Simulation summary

clean NiAl(110) slab, C atom (in C2H6Ga; bonded to 3 H and Ga; one of 2 alike) of reacted GaMe3 (split into C2H6Ga (on Ni) and CH3 (on Al and Ni)), at a coverage of 1.08/nm² / r2SCAN on r2SCAN+rVV10 geometries (remark: other products may be lower) / initial-state Bader charge of C (no core hole): -0.35 e / Bader charge on core-ionised C, counting the hole's positive charge: -1.20 e / change in adsorbate Bader electron population from the ground state to the core-hole state (overestimates electron transfer): 0.60
non-crystalline SiO<sub>2</sub> carrying 4.1 Si-CH<sub>3</sub> terminations per nm² of surface, surface C atom (bonded to 3 H, and to C of the adsorbate; 1.2 Å below the adsorbate-free surface's top heavy atom) beside reacted tBuCOOH (turned into C6H13O2 (with CH3 from the slab, on Si)), at a coverage of 0.69/nm² / r2SCAN on r2SCAN+rVV10 geometries (remark: one small patch, and a learned potential made the glass; other products may be lower) / initial-state Bader charge of C (no core hole): -0.03 e / Bader charge on core-ionised C, counting the hole's positive charge: -1.14 e
clean TiN(100) slab, C atom (bonded to 3 H and N; one of 2 alike) of intact adsorbed HNMe2, at a coverage of 0.86/nm² / r2SCAN on r2SCAN+rVV10 geometries (remark: the hole is probably overscreened in this small cell) / Bader charge on core-ionised C, counting the hole's positive charge: -0.87 e / change in adsorbate Bader electron population from the ground state to the core-hole state (overestimates electron transfer): 0.60
non-crystalline Al<sub>2</sub>O<sub>3</sub> carrying 7.2 fluorine atoms per nm² of surface, C atom (bonded to 3 H and C) of intact adsorbed acetic acid, at a coverage of 0.90/nm² / r2SCAN on r2SCAN+rVV10 geometries (remark: one small patch, and a learned potential made the glass; the surface is metastable, as it has a lower form) / initial-state Bader charge of C (no core hole): 0.00 e / Bader charge on core-ionised C, counting the hole's positive charge: -1.12 e / change in adsorbate Bader electron population from the ground state to the core-hole state (overestimates electron transfer): 0.07